First-principles data

HSE06 hybrid DFT run on monoclinic Cs2MgSiS4 (C2/c, No. 15) finished: net magnetization = 0.0 μB per atom
r2SCAN meta-GGA run on tetragonal ordered Hf0.8Ti0.2N (I4/m, No. 87) finished: net magnetization = 0.0 μB per atom
r2SCAN+rVV10 run on monoclinic ZnNiP2S6 (P21/c, No. 14) finished: net magnetization = 0.0 μB per atom
r2SCAN meta-GGA run on orthorhombic LaCo5Si3 (Cmcm, No. 63) finished: net magnetization = 0.0 μB per atom
HSE06 hybrid DFT run on monoclinic RaSc2O4 (P21, No. 4) finished: net magnetization = 0.0 μB per atom
r2SCAN+rVV10 run on hexagonal RbBi2 (P63/mmc, No. 194) finished: net magnetization = 0.0 μB per atom
HSE06 hybrid DFT run on monoclinic ZnScGaO4 (P2/m, No. 10) finished: net magnetization = 0.0 μB per atom
r2SCAN+rVV10 run on hexagonal CsScSe2 (P63/mmc, No. 194) finished: net magnetization = 0.0 μB per atom
HSEsol run on tetragonal K3SiH3S2 (I4cm, No. 108) finished: net magnetization = 0.0 μB per atom
r2SCAN meta-GGA run on Ti2Ge3As (Amm2) finished: net magnetization = 0.0 μB per atom
HSE06 hybrid DFT run on rhombohedral LiSb(BO3)2 (R-3, No. 148) finished: net magnetization = 0.0 μB per atom
HSEsol run on monoclinic Mg5Cd24SnSe30 (C2, No. 5) finished: net magnetization = 0.0 μB per atom
HSE06 hybrid DFT run on Ca2MgWO6 (P21/c) finished: net magnetization = 0.0 μB per atom
r2SCAN+rVV10 run on monoclinic CsBeAlTe3 (C2/c, No. 15) finished: net magnetization = 0.0 μB per atom
r2SCAN meta-GGA run on hexagonal Ni3Cu3Ge2Si (P-62m, No. 189) finished: net magnetization = 0.0 μB per atom
DFT (PBEsol) run on SrSnAs (P4/nmm) finished: net magnetization = 0.0 μB per atom
r2SCAN+rVV10 run on tetragonal Ti3Au2ZnAl6 (P4/mmm, No. 123) finished: net magnetization = 0.0 μB per atom
r2SCAN+rVV10 run on tetragonal Rb6Mg5Br2Cl14 (I4mm, No. 107) finished: net magnetization = 0.0 μB per atom
r2SCAN meta-GGA run on hexagonal LiNbO2 (P-6m2, No. 187) finished: net magnetization = 0.0 μB per atom
r2SCAN meta-GGA run on NaCu3O4 (Pmmm) (remark: the magnetic order is undecided) finished: net magnetization = 0.0 μB per atom
r2SCAN+rVV10 run on monoclinic KPb2BiSe4 (C2/m, No. 12) finished: net magnetization = 0.0 μB per atom
r2SCAN meta-GGA run on trigonal Cs3Ta2As4O12Cl (P-3, No. 147) finished: net magnetization = 0.0 μB per atom
r2SCAN meta-GGA run on monoclinic PdAl2F8 (C2/m, No. 12) finished: net magnetization = 0.0 μB per atom
r2SCAN meta-GGA run on triclinic Ca4TiSn3O12 (P-1, No. 2) finished: net magnetization = 0.0 μB per atom